First-principles data

At the harmonic transition-state theory on r2SCAN+rVV10//rev-vdW-DF2 level, the reaction BH3* → BH2* + H* on Rh(111) precovered with 11.9 F per nm² (1.01 nm² cell) (remark: the same calculation in rev-vdW-DF2 missed its lab check on clean surfaces' barriers; the slab's lower magnetic state isn't used) shows a log10 of the rate constant of the forward reaction in s⁻¹ at 200 °C of 9.6, a log10 of the rate constant of the forward reaction in s⁻¹ at 300 °C of 10.3, a log10 of the rate constant of the forward reaction in s⁻¹ at 400 °C of 10.8 and a log10 k<sub>b</sub> (s⁻¹ per site, unit coverages) at 300 °C of 11.9.
According to harmonic transition-state theory on rev-vdW-DF2, splitting of Co(CH<sub>2</sub>CCH<sub>2</sub>)(CO)<sub>3</sub>* into co-products Co(CH<sub>2</sub>CCH<sub>2</sub>)(CO)<sub>2</sub>* and CO* on the (0001) face of cobalt (remark: this method missed its lab check on barriers; a ligand is bound by another atom than usual) has a log10 of the rate constant of the forward reaction in s⁻¹ at 200 °C of 11.8, a log10 of the rate constant of the forward reaction in s⁻¹ at 300 °C of 12.1 and a log10 of the rate constant of the forward reaction in s⁻¹ at 400 °C of 12.3.
According to harmonic transition-state theory on rev-vdW-DF2, the reaction Zr(N(CH3)2)* → Zr(CH3NCH2)* + H* on Al-terminated D023-ZrAl3(110) (remark: this method missed its lab check on barriers; the barrier may be too low, as DFT didn't follow the whole path) has a log10 of the rate constant of the forward reaction in s⁻¹ at 200 °C of 5.0, a log10 of the rate constant of the forward reaction in s⁻¹ at 300 °C of 6.2, a log10 of the rate constant of the forward reaction in s⁻¹ at 400 °C of 7.0 and a log10 k<sub>b</sub> (s⁻¹ per site, unit coverages) at 300 °C of 8.1.
At the harmonic transition-state theory on optB88-vdW//rev-vdW-DF2 level, the reaction RuCl2(CO)3* → RuCl2(CO)2* + CO* on Ru/Si-terminated CsCl-type RuSi(110) precovered with 5.1 Cl per nm² (0.97 nm² cell) (remark: the same calculation in rev-vdW-DF2 missed its lab check on clean surfaces' barriers; the surface itself rearranges; an adsorbed state may be short-lived; the saddle has no imaginary mode on a rigid slab; the layer rearranges into a higher form than its reference, and a lower one may exist; may be too fast, as any rise to the separated fragments isn't counted) shows a log10 of the rate constant of the forward reaction in s⁻¹ at 200 °C of 4.7, a log10 of the rate constant of the forward reaction in s⁻¹ at 300 °C of 6.1 and a log10 of the rate constant of the forward reaction in s⁻¹ at 400 °C of 7.0.
At the harmonic transition-state theory on r2SCAN+rVV10//rev-vdW-DF2 level, CH<sub>3</sub>CH<sub>2</sub>CHC* dissociation to CH<sub>3</sub>CHCHC* + H* at the (111) surface of platinum (remark: the same calculation in rev-vdW-DF2 missed its lab check on barriers) shows a log10 of the rate constant of the forward reaction in s⁻¹ at 200 °C of 5.1, a log10 of the rate constant of the forward reaction in s⁻¹ at 300 °C of 6.6, a log10 of the rate constant of the forward reaction in s⁻¹ at 400 °C of 7.6 and a log10 k<sub>b</sub> (s⁻¹ per site, unit coverages) at 300 °C of 5.3.
At the harmonic transition-state theory on optB88-vdW//rev-vdW-DF2 level, the surface reaction Al(CH<sub>3</sub>)<sub>3</sub>(ads) + MoF<sub>5</sub>(ads) → Al(CH<sub>3</sub>)<sub>3</sub>F(ads) + MoF<sub>4</sub>(ads) on Mo(110) (remark: the same calculation in rev-vdW-DF2 missed its lab check on barriers; only an estimate, as no saddle converged; further bonds break past the saddle) shows a log10 of the forward reaction rate per site in s⁻¹ at unit coverages and 200 °C of 6.4, a log10 of the forward reaction rate per site in s⁻¹ at unit coverages and 300 °C of 7.8, a log10 of the forward reaction rate per site in s⁻¹ at unit coverages and 400 °C of 8.7 and a log10 k<sub>b</sub> (s⁻¹ per site, unit coverages) at 300 °C of 2.7.
At the harmonic transition-state theory on RPBE//rev-vdW-DF2 level, the reaction Ni(CH2CHCH2)(Cp)* → Ni(cyclo[CCHCHCHCH])(CH2CHCH2)* + H* on Si-terminated NiSi2(111) precovered with 5.2 H per nm² (lateral cell area: 1.15 nm²) (remark: DFT didn't follow the whole path; may be too fast, as any rise to the separated fragments isn't counted) shows a log10 of the rate constant of the forward reaction in s⁻¹ at 200 °C of 4.4, a log10 of the rate constant of the forward reaction in s⁻¹ at 300 °C of 6.1, a log10 of the rate constant of the forward reaction in s⁻¹ at 400 °C of 7.2 and a log10 of the reactive uptake coefficient at 300 °C, excluding site blocking by the layer of -11.4.
At the harmonic transition-state theory on optB88-vdW//rev-vdW-DF2 level, the reaction AlH3(N(CH3)3)* → AlH3* + N(CH3)3* on Ru(0001) precovered with 2.5 acac per nm² (1.59 nm² cell, acac: acetylacetonate) (remark: the same calculation in rev-vdW-DF2 missed its lab check on clean surfaces' barriers; the barrier may be too high, as the path starts above the reactants' lowest state; only an estimate, as no saddle converged; may be too fast, as any rise to the separated fragments isn't counted) shows a log10 of the rate constant of the forward reaction in s⁻¹ at 200 °C of -4.3, a log10 of the rate constant of the forward reaction in s⁻¹ at 300 °C of -1.1, a log10 of the rate constant of the forward reaction in s⁻¹ at 400 °C of 1.2 and a log10 of the reactive uptake coefficient at 300 °C, excluding site blocking by the layer of 0.0.
According to harmonic transition-state theory on optB88-vdW//rev-vdW-DF2, surface RhCl(CO)<sub>2</sub> splitting into RhCl(CO) and CO, all adsorbed, on Al/Rh-terminated RhAl(110) precovered with 11.9 H per nm² (lateral cell area: 1.01 nm²) (remark: the same calculation in rev-vdW-DF2 missed its lab check on clean surfaces' barriers; the saddle has no imaginary mode on a rigid slab; may be too fast, as any rise to the separated fragments isn't counted) has a log10 of the rate constant of the forward reaction in s⁻¹ at 200 °C of 3.2, a log10 of the rate constant of the forward reaction in s⁻¹ at 300 °C of 4.9, a log10 of the rate constant of the forward reaction in s⁻¹ at 400 °C of 6.1 and a log10 of the reactive uptake coefficient at 300 °C, excluding site blocking by the layer of 0.0.
According to harmonic transition-state theory on rev-vdW-DF2, the dissociation of adsorbed SiHF<sub>2</sub> into adsorbed SiHF and F on the Co/Si-terminated CoSi<sub>2</sub>(110) surface (remark: this method missed its lab check on barriers) has a log10 of the rate constant of the forward reaction in s⁻¹ at 200 °C of 6.3, a log10 of the rate constant of the forward reaction in s⁻¹ at 300 °C of 7.5, a log10 of the rate constant of the forward reaction in s⁻¹ at 400 °C of 8.3 and a log10 k<sub>b</sub> (s⁻¹ per site, unit coverages) at 300 °C of 10.0.
According to harmonic transition-state theory on r2SCAN+rVV10//rev-vdW-DF2, the elementary step O<sub>3</sub>* → O<sub>2</sub>* + O* on CO-covered Ir(111) with 7.8 preadsorbed CO per nm² (lateral cell area: 1.03 nm²) (remark: the same calculation in rev-vdW-DF2 missed its lab check on clean surfaces' barriers; the layer rearranges into a higher form than its reference, and a lower one may exist; an adsorbed state may be short-lived; it may split as it lands; no saddle, as the path falls straight to the products) has a log10 of the rate constant of the forward reaction in s⁻¹ at 200 °C of 13.0, a log10 of the rate constant of the forward reaction in s⁻¹ at 300 °C of 13.1 and a log10 of the rate constant of the forward reaction in s⁻¹ at 400 °C of 13.1.
At the harmonic transition-state theory on r2SCAN+rVV10//rev-vdW-DF2 level, the dissociation of adsorbed SiH<sub>3</sub>CH<sub>3</sub> into adsorbed CH<sub>3</sub> and SiH<sub>3</sub> on Ni/Si-terminated NiSi(010) (lattice parameters b < a < c) (remark: the same calculation in rev-vdW-DF2 missed its lab check on barriers) shows a log10 of the rate constant of the forward reaction in s⁻¹ at 200 °C of 4.1, a log10 of the rate constant of the forward reaction in s⁻¹ at 300 °C of 5.5, a log10 of the rate constant of the forward reaction in s⁻¹ at 400 °C of 6.5 and a reactive sticking coefficient at 300 °C (log10) of -1.9.
According to harmonic transition-state theory on rev-vdW-DF2, the reaction Cu(vtms)* → Cu* + vtms* on Cu(111) (vtms: vinyltrimethylsilane, SiC5H12) (remark: this method missed its lab check on barriers; DFT didn't follow the whole path) has a log10 of the rate constant of the forward reaction in s⁻¹ at 200 °C of 4.4, a log10 of the rate constant of the forward reaction in s⁻¹ at 300 °C of 5.9, a log10 of the rate constant of the forward reaction in s⁻¹ at 400 °C of 7.0 and a log10 k<sub>b</sub> (s⁻¹ per site, unit coverages) at 300 °C of 12.4.
At the harmonic transition-state theory on optB88-vdW//rev-vdW-DF2 level, the reaction CO2* → CO* + O* on Ni-terminated δ-Ni2Si(100) (axes b < a < c) precovered with 5.7 CO per nm² (lateral cell area: 1.05 nm²) (remark: the same calculation in rev-vdW-DF2 missed its lab check on clean surfaces' barriers; the layer rearranges into a higher form than its reference, and a lower one may exist) shows a log10 of the rate constant of the forward reaction in s⁻¹ at 200 °C of 4.0, a log10 of the rate constant of the forward reaction in s⁻¹ at 300 °C of 5.3, a log10 of the rate constant of the forward reaction in s⁻¹ at 400 °C of 6.1, a log10 k<sub>b</sub> (s⁻¹ per site, unit coverages) at 300 °C of 0.5 and a log10 of the reactive uptake coefficient at 300 °C, excluding site blocking by the layer of -5.8.
According to harmonic transition-state theory on r2SCAN+rVV10//rev-vdW-DF2, the reaction SiH3CH3* → CH3* + SiH3* on Si-terminated C54-TiSi2(111) precovered with 10.3 CH3 per nm² (lateral cell area: 1.36 nm²) (remark: the same calculation in rev-vdW-DF2 missed its lab check on clean surfaces' barriers; the surface itself rearranges; the layer rearranges into a lower form than its reference; the layer has a lower arrangement that the search missed; counts from the reactant's rearranged layer; may include a further rebuilding of the surface; the barrier may be too low, as DFT didn't follow the whole path) has a log10 of the rate constant of the forward reaction in s⁻¹ at 200 °C of -19.6, a log10 of the rate constant of the forward reaction in s⁻¹ at 300 °C of -14.0 and a log10 of the rate constant of the forward reaction in s⁻¹ at 400 °C of -10.0.
According to harmonic transition-state theory on rev-vdW-DF2, H loss from CH<sub>2</sub>OH* to give CHOH* and H* on the Si-terminated (210) facet of HfSi (axis convention b < c < a) (remark: this method missed its lab check on barriers) has a log10 of the rate constant of the forward reaction in s⁻¹ at 200 °C of 6.1, a log10 of the rate constant of the forward reaction in s⁻¹ at 300 °C of 7.3, a log10 of the rate constant of the forward reaction in s⁻¹ at 400 °C of 8.2 and a log10 k<sub>b</sub> (s⁻¹ per site, unit coverages) at 300 °C of 5.8.
According to harmonic transition-state theory on rev-vdW-DF2, the surface reaction CH<sub>3</sub>C(CH<sub>2</sub>)(CH<sub>3</sub>)NH<sub>2</sub>(ads) + O(ads) → CH<sub>3</sub>C(CH)(CH<sub>3</sub>)NH<sub>2</sub>(ads) + OH(ads) on W(110) (remark: this method missed its lab check on barriers) has a log10 of the forward reaction rate per site in s⁻¹ at unit coverages and 200 °C of 0.1, a log10 of the forward reaction rate per site in s⁻¹ at unit coverages and 300 °C of 2.4, a log10 of the forward reaction rate per site in s⁻¹ at unit coverages and 400 °C of 4.0 and a log10 k<sub>b</sub> (s⁻¹ per site, unit coverages) at 300 °C of 6.8.
At the harmonic transition-state theory on rev-vdW-DF2 level, the WSi<sub>2</sub>(112) surface reaction SiH<sub>3</sub>CH<sub>3</sub>* → SiH<sub>2</sub>CH<sub>3</sub>* + H* (tetragonal structure, Si-terminated slab, 14.5 at./nm² of preadsorbed Si) (lateral cell area: 1.24 nm²) (remark: this method missed its lab check on clean surfaces' barriers; the surface itself rearranges; the layer rearranges into a lower form than its reference; an adsorbed state may be short-lived; the search may have missed a lower arrangement of the layer) shows a log10 of the rate constant of the forward reaction in s⁻¹ at 200 °C of 7.6, a log10 of the rate constant of the forward reaction in s⁻¹ at 300 °C of 8.2 and a log10 of the rate constant of the forward reaction in s⁻¹ at 400 °C of 8.6.
At the harmonic transition-state theory on r2SCAN+rVV10//rev-vdW-DF2 level, CH<sub>3</sub>I* → CH<sub>3</sub>* + I* on the Si-terminated Mo<sub>5</sub>Si<sub>3</sub>(110) surface (remark: the same calculation in rev-vdW-DF2 missed its lab check on barriers) shows a log10 of the rate constant of the forward reaction in s⁻¹ at 200 °C of 6.2, a log10 of the rate constant of the forward reaction in s⁻¹ at 300 °C of 7.4, a log10 of the rate constant of the forward reaction in s⁻¹ at 400 °C of 8.2, a log10 k<sub>b</sub> (s⁻¹ per site, unit coverages) at 300 °C of -6.7 and a reactive sticking coefficient at 300 °C (log10) of -0.2.
According to harmonic transition-state theory on optB88-vdW//rev-vdW-DF2, MoF<sub>6</sub>(ads) → MoF<sub>5</sub>(ads) + F(ads) on MoSi<sub>2</sub>(112) (tetragonal, Si termination, I precoverage 4.8 nm⁻²) (lateral cell area: 1.24 nm²) (remark: the same calculation in rev-vdW-DF2 missed its lab check on clean surfaces' barriers; the surface itself rearranges; the layer rearranges into a higher form than its reference, and a lower one may exist; a ligand has nearly left the adsorbed molecule; may be too fast, as any rise to the separated fragments isn't counted) has a log10 of the rate constant of the forward reaction in s⁻¹ at 200 °C of 9.9, a log10 of the rate constant of the forward reaction in s⁻¹ at 300 °C of 10.4 and a log10 of the rate constant of the forward reaction in s⁻¹ at 400 °C of 10.7.
At the harmonic transition-state theory on rev-vdW-DF2 level, NbCl<sub>5</sub>(ads) → NbCl<sub>4</sub>(ads) + Cl(ads) on Si-terminated NbSi<sub>2</sub>(10-12), CH<sub>3</sub>-precovered at 6.5 nm⁻² (lateral cell area: 1.53 nm²) (remark: this method missed its lab check on clean surfaces' barriers; the surface itself rearranges; includes a transfer of charge that depends on the cell, and is probably overstated; the layer rearranges into a higher form than its reference, and a lower one may exist; may include a further rebuilding of the surface; getting through the layer probably has a higher barrier; may be too fast, as any rise to the separated fragments isn't counted) shows a log10 of the rate constant of the forward reaction in s⁻¹ at 200 °C of -1.2, a log10 of the rate constant of the forward reaction in s⁻¹ at 300 °C of 0.7 and a log10 of the rate constant of the forward reaction in s⁻¹ at 400 °C of 2.1.
At the harmonic transition-state theory on rev-vdW-DF2 level, the reaction CoH(PF3)4* → CoH(PF3)3* + PF3* on Co/Si-terminated CoSi(100) precovered with 3.8 I per nm² (1.56 nm² cell) (remark: this method missed its lab check on clean surfaces' barriers; the search may have missed a lower arrangement of the layer; may be too fast, as any rise to the separated fragments isn't counted) shows a log10 of the rate constant of the forward reaction in s⁻¹ at 200 °C of -1.4, a log10 of the rate constant of the forward reaction in s⁻¹ at 300 °C of 1.0, a log10 of the rate constant of the forward reaction in s⁻¹ at 400 °C of 2.7 and a log10 of the reactive uptake coefficient at 300 °C, excluding site blocking by the layer of -11.1.
According to harmonic transition-state theory on r2SCAN+rVV10//rev-vdW-DF2, CH<sub>3</sub>CH(CH<sub>2</sub>)CH<sub>3</sub> elimination from surface Al(CH<sub>3</sub>CH(CH<sub>2</sub>)CH<sub>3</sub>)3 leaving Al(CH<sub>3</sub>CH(CH<sub>2</sub>)CH<sub>3</sub>)2* and adsorbed CH<sub>3</sub>CH(CH<sub>2</sub>)CH<sub>3</sub> on Al-terminated Ni<sub>2</sub>Al<sub>3</sub>(10-11) (remark: the same calculation in rev-vdW-DF2 missed its lab check on barriers) has a log10 of the rate constant of the forward reaction in s⁻¹ at 200 °C of 12.1, a log10 of the rate constant of the forward reaction in s⁻¹ at 300 °C of 12.3, a log10 of the rate constant of the forward reaction in s⁻¹ at 400 °C of 12.3, a log10 k<sub>b</sub> (s⁻¹ per site, unit coverages) at 300 °C of 3.5 and a reactive sticking coefficient at 300 °C (log10) of 0.0.
According to harmonic transition-state theory on r2SCAN+rVV10//rev-vdW-DF2, the reaction Cu(dmap)* → Cu(CH3N(CH2)CH2CH(CH3)O)* + H* on Al/Cu-terminated θ-CuAl2(101) (dmap: 1-dimethylamino-2-propoxide) (remark: the same calculation in rev-vdW-DF2 missed its lab check on barriers) has a log10 of the rate constant of the forward reaction in s⁻¹ at 200 °C of -5.2, a log10 of the rate constant of the forward reaction in s⁻¹ at 300 °C of -1.9 and a log10 of the rate constant of the forward reaction in s⁻¹ at 400 °C of 0.5.